DFT results

According to r²SCAN+rVV10, the reaction O-H* + WF6 → O-WF5* + HF (first ligand exchange) on hydroxylated α-Al2O3(0001) (5.1 terminal OH nm⁻², 5.1 bridging OH nm⁻²) (1.37 nm² surface cell) has a d_W–O (newly formed bond, final state) of 1.80 Å.